Simulation summary

InGa2N3 (indium gallium nitride) (space group P3m1, No. 156), substitutional Ge on the Ga site (site 2 of 4), on 1 of 12 sublattice sites by MACE-MPA-0 (machine-learned potential) → substitution energy E_sub 1.17 eV
Sn2S3Se (space group Imm2, No. 44), substitutional Te on the Se site, on 1 of 4 sublattice sites by r2SCAN (remark: doubtful: it includes the strain energy of another functional's geometry) → substitution energy E_sub 0.67 eV
hexagonal Ge2Sb2Te5 (space group P-3m1, No. 164), substitutional Hf on the Sb site, on 1 of 8 sublattice sites by rVV10 → substitution energy E_sub -1.11 eV
alpha-ThSi2-type LaSi2 (space group I41/amd, No. 141), substitutional Sr on the La site, on 1 of 10 sublattice sites by PBE (remark: doubtful: it includes the strain energy of another functional's geometry) → substitution energy E_sub 0.93 eV
In3GaP4 (indium gallium phosphide) (space group Amm2, No. 38), substitutional Pb on the Ga site, biaxial ε∥ = -0.75% on (001), doping level 1/4 by PBEsol → substitution energy E_sub 1.59 eV
TiAs (titanium arsenide) (space group P63/mmc, No. 194), substitutional Ta on the Ti site, on 1 of 16 sublattice sites by RPBE (remark: doubtful: it includes the strain energy of another functional's geometry) → substitution energy E_sub 1.26 eV
MgZnO2 (magnesium zinc oxide) (space group P3m1, No. 156), substitutional Sb on the Mg site (site 1 of 2), on 1 of 8 sublattice sites by PBE → substitution energy E_sub 5.45 eV
SnC (tin carbide) (space group P3m1, No. 156), substitutional N on the C site (site 1 of 3), on 1 of 12 sublattice sites by PW91 (remark: doubtful: it includes the strain energy of another functional's geometry) → substitution energy E_sub -0.12 eV
Heusler TiCo2Sn (space group Fm-3m), Zn substituting for Co, 1 in 16 by PET-OMat-S (machine-learned potential) → substitution energy E_sub 1.33 eV
AlGa3P4 (aluminum gallium phosphide) (space group P-43m, No. 215), substitutional Cd on the Al site, on 1 of 4 sublattice sites by PET-OMat-S+D3(BJ) (machine-learned potential) → substitution energy E_sub 1.69 eV
Ca-Au-Cd compound CaAu2Cd (space group Fm-3m, No. 225), substitutional Ag on the Au site, on 1 of 16 sublattice sites by PBEsol → substitution energy E_sub 0.53 eV
Al7P2As5 (space group R3m, No. 160), substitutional Be on the Al site (site 1 of 7), on 1 of 21 sublattice sites by PET-OMAD-S (machine-learned potential) → substitution energy E_sub 1.18 eV